1. interstitial O near the interface of amorphous HfO2 on amorphous In2O3, 0.3 Å into the amorphous HfO2 from interface 2, bonded to 1 Hf + 2 O at charge +2, bonded to 3 Hf at charge -2: HSE06 hybrid DFT (remark: one site in one model; one charge is only metastable; not converged with the cell's size; its depth differs with its charge; this method missed its lab check; includes rebonding) mass-weighted displacement ΔQ between the charge states (0/-1) 23.8 amu^½ Å
2. IGZO (P2/m), F interstitial complexed with the F interstitial (F_i–F_i), cation-ordered cell, M = 1 μB at charge -1, M = 0 μB at charge -2, metastable structure in charge state -2: r2SCAN meta-GGA (remark: one charge is never the lowest (negative U)) mass-weighted displacement ΔQ between the charge states (-1/-2) 2.39 amu^½ Å, largest displacement of an atom between the charge states (-1/-2) 0.15 Å
3. A-lanthanum oxide, Co at the La position (Co_La), N↑ − N↓ equivalent to 6 μB at q = +2 and 5 μB at q = +1: HISS (remark: the same atoms are lower as another defect; the spin is unsure) mass-weighted displacement ΔQ between the charge states (+2/+1) 3.65 amu^½ Å, largest displacement of an atom between the charge states (+2/+1) 0.26 Å
4. θ-alumina (C2/m), N at the O position (N_O), at the O site with 3 Al neighbors (average distance 1.83 Å), spin moment 1 μB in the +2 charge state and 0 μB in the +1 charge state, with the +1 charge state in a metastable structure: DD-r2SCAN mass-weighted displacement ΔQ between the charge states (+2/+1) 2.78 amu^½ Å, largest displacement of an atom between the charge states (+2/+1) 0.40 Å
5. alpha-quartz SiO2 (P3221), C on O's site next to interstitial Cu, net spin 1 μB at charge 0 and 0 μB at charge -1, in a metastable form at charge 0: HISS mass-weighted displacement ΔQ between the charge states (0/-1) 8.80 amu^½ Å, largest displacement of an atom between the charge states (0/-1) 0.88 Å
6. interstitial H near the interface of Al2O3 on cation-terminated In0.5Ga0.5As(001), 5.1 Å into the amorphous Al2O3 from interface 1, the upper cation-terminated (001) face of In0.5Ga0.5As against Al2O3, bonded to 1 O at charge +1, bonded to 2 Al at charge -1: HSE06 hybrid DFT (remark: one site in one model; one charge is only metastable; includes a wider rearrangement of the stack; this method missed its lab check; includes rebonding) mass-weighted displacement ΔQ between the charge states (+1/-1) 15.6 amu^½ Å
7. rutile SnO2 (P42/mnm), Mn on Sn's site, net spin 3 μB at charge 0 and 4 μB at charge -1: HISS mass-weighted displacement ΔQ between the charge states (0/-1) 1.83 amu^½ Å, largest displacement of an atom between the charge states (0/-1) 0.21 Å
8. interstitial H near the interface of pseudomorphic In0.5Ga0.5P on GaAs(001), 0.4 Å into the GaAs from interface 1, bonded to 1 P at charge +1, bonded to 1 Ga at charge -1: HSE06 hybrid DFT (remark: one site in one model; its depth differs with its charge; this method missed its lab check; includes rebonding) mass-weighted displacement ΔQ between the charge states (+1/-1) 10.0 amu^½ Å
9. diamond (carbon), substitutional Cl dopant (Cl_C), N↑ − N↓ equivalent to 2 μB at q = +1 and 3 μB at q = 0: HISS (remark: the spin is unsure) mass-weighted displacement ΔQ between the charge states (+1/0) 1.33 amu^½ Å, largest displacement of an atom between the charge states (+1/0) 0.14 Å
10. zincite (zinc oxide), Pt at the Zn position (Pt_Zn), N↑ − N↓ equivalent to 1 μB at q = +1 and 0 μB at q = 0: r2SCAN meta-GGA (remark: the spin is unsure) mass-weighted displacement ΔQ between the charge states (+1/0) 3.34 amu^½ Å, largest displacement of an atom between the charge states (+1/0) 0.32 Å
11. cubic boron arsenide (F-43m), antisite As on the B sublattice (As_B), N↑ − N↓ equivalent to 1 μB at q = +1 and 0 μB at q = 0: DD-r2SCAN mass-weighted displacement ΔQ between the charge states (+1/0) 0.68 amu^½ Å, largest displacement of an atom between the charge states (+1/0) 0.04 Å
12. monoclinic zirconia (P21/c), C at the O position (C_O), 3-coordinate O site, mean O–Zr bond length 2.09 Å, spin-only moments 0 μB (charge +6) and 1 μB (charge +5): HSE06 hybrid DFT (remark: it has rearranged away from the named sites; one charge is never the lowest (negative U); an unsure charge correction) mass-weighted displacement ΔQ between the charge states (+6/+5) 2.56 amu^½ Å, largest displacement of an atom between the charge states (+6/+5) 0.25 Å
13. zinc-blende gallium phosphide, Cu at the Ga position (Cu_Ga), N↑ − N↓ equivalent to 1 μB at q = -1 and 0 μB at q = -2: HSE06 hybrid DFT mass-weighted displacement ΔQ between the charge states (-1/-2) 1.73 amu^½ Å, largest displacement of an atom between the charge states (-1/-2) 0.07 Å
14. 4H-silicon carbide, As at the Si position complexed with Cl at the C position (As_Si–Cl_C), in the hh configuration (C on h, Si on h), M = 0 μB (q = +2) and 1 μB (q = +1), metastable structure at q = +2: DD-r2SCAN (remark: depends on the cell's size) mass-weighted displacement ΔQ between the charge states (+2/+1) 1.47 amu^½ Å, largest displacement of an atom between the charge states (+2/+1) 0.25 Å
15. zinc-blende cadmium telluride, Ag at the Cd position (Ag_Cd), N↑ − N↓ equivalent to 1 μB at q = 0 and 0 μB at q = -1: r2SCAN meta-GGA (remark: depends on the cell's size) mass-weighted displacement ΔQ between the charge states (0/-1) 1.59 amu^½ Å, largest displacement of an atom between the charge states (0/-1) 0.04 Å
16. diamond cubic silicon (Fd-3m), substitutional C dopant complexed with a substitutional Sb dopant (C_Si–Sb_Si), N↑ − N↓ equivalent to 1 μB at q = 0 and 0 μB at q = -1: DD-r2SCAN mass-weighted displacement ΔQ between the charge states (0/-1) 1.48 amu^½ Å, largest displacement of an atom between the charge states (0/-1) 0.27 Å
17. hexagonal germanium dioxide, Ge-site vacancy (V_Ge), net magnetization 0 μB (q = -2), 1 μB (q = -3), metastable geometry for q = -2: r2SCAN meta-GGA (remark: one charge is never the lowest (negative U); an unsure charge correction) mass-weighted displacement ΔQ between the charge states (-2/-3) 19.51 amu^½ Å, largest displacement of an atom between the charge states (-2/-3) 1.62 Å
18. rutile (titanium dioxide), Pt at the Ti position (Pt_Ti), N↑ − N↓ equivalent to 1 μB at q = -1 and 0 μB at q = -2: r2SCAN meta-GGA (remark: the spin is unsure; depends on the cell's size) mass-weighted displacement ΔQ between the charge states (-1/-2) 0.82 amu^½ Å, largest displacement of an atom between the charge states (-1/-2) 0.03 Å
19. diamond-cubic germanium, substitutional W dopant (W_Ge), N↑ − N↓ equivalent to 2 μB at q = 0 and 1 μB at q = -1: r2SCAN meta-GGA (remark: the spin is unsure; one charge would lose its carrier to a band) mass-weighted displacement ΔQ between the charge states (0/-1) 1.11 amu^½ Å, largest displacement of an atom between the charge states (0/-1) 0.04 Å
20. bixbyite indium oxide, Sn at the In position complexed with an In-site vacancy (Sn_In–V_In), 6-fold O-coordinated In site (mean distance 2.18 Å) and 6-fold O-coordinated In site (mean distance 2.19 Å), total magnetic moment 1 μB for q = +1 and 0 μB for q = 0: r2SCAN meta-GGA (remark: one charge is never the lowest (negative U)) mass-weighted displacement ΔQ between the charge states (+1/0) 3.37 amu^½ Å, largest displacement of an atom between the charge states (+1/0) 0.13 Å
21. beta-gallium oxide (C2/m), C at the O position complexed with an O-site vacancy (C_O–V_O), O sites: CN = 4 to Ga, d_avg = 2.01 Å, and CN = 3 to Ga, d_avg = 1.87 Å, M = 0 μB (q = +2), 1 μB (q = +1), metastable at q = +1: HISS (remark: one charge is never the lowest (negative U)) mass-weighted displacement ΔQ between the charge states (+2/+1) 9.15 amu^½ Å, largest displacement of an atom between the charge states (+2/+1) 1.03 Å
22. ordered Hf0.5Zr0.5O2 (Pc), Hf-site vacancy (V_Hf), N↑ − N↓ equivalent to 1 μB at q = -1 and 0 μB at q = -2: HISS mass-weighted displacement ΔQ between the charge states (-1/-2) 2.72 amu^½ Å, largest displacement of an atom between the charge states (-1/-2) 0.25 Å
23. β-Si3N4 (P63/m), C on Si's site next to Hf on Si's site, net spin 1 μB at charge -1 and 0 μB at charge -2: DD-r2SCAN (remark: it has rearranged away from the named sites) mass-weighted displacement ΔQ between the charge states (-1/-2) 6.11 amu^½ Å, largest displacement of an atom between the charge states (-1/-2) 1.16 Å
24. O vacancy defect near the polar-face SiO2/4H-SiC interface, model no. 3, in a-SiO2 1.1 Å from interface 1, the Si-face 4H-SiC(0001)/a-SiO2 interface, site bound to 2 Si: HSE06 hybrid DFT (remark: one site in one model; this method missed its lab check) mass-weighted displacement ΔQ between the charge states (+2/0) 9.7 amu^½ Å
25. cubic Y2O3 (Ia-3), vacancy of Y, on the Y site with 6 O neighbours at a mean 2.28 Å, net spin 1 μB at charge 0 and 0 μB at charge -1: HISS (remark: one charge is never the lowest (negative U)) mass-weighted displacement ΔQ between the charge states (0/-1) 2.92 amu^½ Å, largest displacement of an atom between the charge states (0/-1) 0.14 Å
26. cubic gallium arsenide, Bi at the Ga position (Bi_Ga), N↑ − N↓ equivalent to 0 μB at q = +2 and 1 μB at q = +1: r2SCAN meta-GGA mass-weighted displacement ΔQ between the charge states (+2/+1) 1.45 amu^½ Å, largest displacement of an atom between the charge states (+2/+1) 0.06 Å
27. interstitial O near the Ge(001)/Al2O3 interface, 0.5 Å into the Ge from interface 2, the lower (001) face of Ge against Al2O3, bonded to 3 Ge at charge 0, bonded to 1 Al + 2 Ge at charge -2: HSE06 hybrid DFT (remark: one site in one model; one charge is only metastable; includes a wider rearrangement of the stack; the defect moves or rebonds away from this site; not converged with the cell's size; its depth differs with its charge; this method missed its lab check; includes rebonding) mass-weighted displacement ΔQ between the charge states (-1/-2) 15.8 amu^½ Å
28. cubic gallium antimonide, antisite Ga on the Sb sublattice (Ga_Sb), N↑ − N↓ equivalent to 0 μB at q = 0 and 1 μB at q = -1: HISS (remark: the spin is unsure) mass-weighted displacement ΔQ between the charge states (0/-1) 5.88 amu^½ Å, largest displacement of an atom between the charge states (0/-1) 0.55 Å
29. monoclinic hafnium oxide (P21/c), In at the Hf position complexed with the H interstitial (In_Hf–H_i), net magnetization 1 μB (q = -1), 0 μB (q = -2), metastable geometry for q = -2: DD-r2SCAN (remark: one charge is never the lowest (negative U); the pair isn't bound at some charges) mass-weighted displacement ΔQ between the charge states (-1/-2) 2.32 amu^½ Å, largest displacement of an atom between the charge states (-1/-2) 0.12 Å
30. bixbyite scandium oxide, Sc-site vacancy (V_Sc), 6-coordinate Sc site, mean Sc–O bond length 2.12 Å, spin-only moments 1 μB (charge +2) and 0 μB (charge +1): r2SCAN meta-GGA (remark: the same atoms are lower as another defect; the spin is unsure; may be a broken-symmetry spin state) mass-weighted displacement ΔQ between the charge states (+2/+1) 1.75 amu^½ Å, largest displacement of an atom between the charge states (+2/+1) 0.14 Å
31. c-boron nitride, antisite B on the N sublattice (B_N), N↑ − N↓ equivalent to 0 μB at q = +4 and 1 μB at q = +3: DD-r2SCAN (remark: one charge is never the lowest (negative U); an unsure charge correction) mass-weighted displacement ΔQ between the charge states (+4/+3) 1.89 amu^½ Å, largest displacement of an atom between the charge states (+4/+3) 0.37 Å
32. interstitial Si near the interface of HfO2/SiO2 on Si(001), 2.5 Å into the amorphous HfO2 from interface 2, the first interface of SiO2 with HfO2, bonded to 1 Hf + 3 O at charge +2, bonded to 1 Hf + 3 O at charge 0: HSE06 hybrid DFT (remark: one site in one model; one charge is only metastable; the glass itself may hold the carrier; includes a wider rearrangement of the stack; not converged with the cell's size; this method missed its lab check; includes rebonding) mass-weighted displacement ΔQ between the charge states (+2/0) 14.0 amu^½ Å